First-principles data

| Compound | Symmetry | Case | Functional | Remark | Result |
|---|---|---|---|---|---|
| CuInSiTe4 | I-4, #82 | - | LDA | - | computed maximum gap around the Fermi energy 0.876 eV; computed electronic gap between occupied and empty levels 0.876 eV |
| La2GeMoO8 | I-4 | In substituting for Ge, 1 in 5 | r2SCAN+rVV10 | - | net spin magnetisation per cell 1 μ_B; largest local spin magnetic moment μ_spin 0.135 μ_B |
| Co5Cu2 | R-3m | (11-20) surface, 3.7 Å film | r²SCAN | - | average nearest-neighbour interatomic distance 2.325 Å; film thickness (nucleus to nucleus) 2.446 Å; minimum interatomic distance 2.207 Å |
| In5Ga3Te4Se4 | Cm, #8 | 2D sheet, number of layers: 1 | rVV10 | - | energy of cleavage 0.40 J/m2 |
| Y5Sb3 | P63/mcm, #193 | neutral Sb vacancy, 32-atom simulation cell | LDA | - | density of electronic states g(E) within roughly 0.4 eV on either side of the Fermi level 0.911 states/eV per atom |
| PbSn2HgTe4 | Pmmm, #47 | Au substituting for Sn, site fraction 1/8 | OFR2 | doubtful: it includes the strain energy of another functional's geometry | substitution energy 0.94 eV |
| CaRhSiN | P4/nmm, #129 | neutral Si vacancy, 32-atom simulation cell | r²SCAN | - | average outward movement of the atoms coordinating the defect site -0.074 Å; maximum displacement of a host atom from its unrelaxed position 0.150 Å |
| Sc2TeSe | P-6m2, #187 | (11-20) surface, slab thickness = 3.9 Å | HSE06 | - | workfunction 3.65 eV |
| Y2PdAuAl4 | Amm2, #38 | (010) surface, slab thickness = 8.7 Å | PBEsol | - | density of electronic states g(E) within roughly 0.2 eV on either side of the Fermi level 0.530 states/eV per atom |
| Sc5GeSe5 | C2/m, #12 | (100) surface, slab thickness = 5.7 Å | r²SCAN | - | workfunction 3.93 eV |
| AuInSb | F-43m, #216 | (110) surface, slab thickness = 11.8 Å | HSE06 | - | workfunction 4.38 eV |
| TiTa2NbC4 | P4/mmm, #123 | - | PET-OMat-S (machine-learned potential) | - | K0 291 GPa |
| trirutile-type MgBi2O6 | - | (001) surface, slab thickness = 14.7 Å | PET-OMat-S (machine-learned potential) | - | E_surf 1.51 J/m2 |
| LuCuZnAs2 | P3m1, #156 | - | PBEsol | - | enthalpy of formation -0.61 eV/atom |
| SrMgCu2 | P63/mmc, #194 | neutral Sr vacancy, 32-atom simulation cell | r2SCAN+SOC | - | density of electronic states g(E) within roughly 0.4 eV on either side of the Fermi level 0.444 states/eV per atom |
| La8AgGa2 | C2/m | (100) surface, 18.1 Å film | r²SCAN | - | E_surf 0.90 J/m2 |
| TiIr4Zn2Ga | P4/mmm | Mo substituting for Ti, 1 in 4 | r²SCAN | - | unit-cell parameter a 4.268 Å; cell length c 6.094 Å; average distance from the impurity site to the 8 nearest atoms 2.626 Å; relative change in volume per atom 0.409 % |
| CaAu6Ga2 | P-31m | neutral Ca-on-Ga antisite, 27-atom cell | r²SCAN | - | density of electronic states g(E) within roughly 0.4 eV on either side of the Fermi level 0.332 states/eV per atom |
| Sc2InN3 | Pmmn, #59 | (001) surface, slab thickness = 9.6 Å | HSE12 | doubtful: it includes the strain energy of another functional's geometry | E_surf 2.04 J/m2 |
| Cu3BiO4 | Pm-3n, #223 | neutral Bi vacancy, 32-atom simulation cell | HSE06 | - | density of electronic states g(E) within roughly 0.4 eV on either side of the Fermi level 0.358 states/eV per atom |
| Cr3Mn4 | I4/mmm, #139 | (001) surface, slab thickness = 9.7 Å | PBEsol | - | E_surf 3.62 J/m2 |
| ScPO4 | Cmcm | - | GAM | - | enthalpy of formation -2.63 eV/atom |
| Ti2RuNi2Al5 | P4/mmm | Si substituting for Al (13-fold site), 1 in 20 | BEEF-vdW | - | density of electronic states g(E) within roughly 0.4 eV on either side of the Fermi level 0.599 states/eV per atom |
| La3Ir2PtSn3 | P31m | Ga substituting for Sn, 1 in 9 | optPBE-vdW | doubtful: it includes the strain energy of another functional's geometry | substitution energy 0.21 eV |